First-principles data

HSE03 predicts that TaAu2Ga (Cmmm) has a computed band gap of 0.00 eV.
HSE06 gives Cd3ZnSe4 (R3m) (at 1 GPa) a computed band gap of 1.60 eV.
HSEsol predicts that RhPt5 (C2/m) (+1.2% axial strain in the [100] direction) has a computed band gap of 0.00 eV.
SG4 predicts that GaAl5N5Sb (R3) has a computed band gap of 0.88 eV.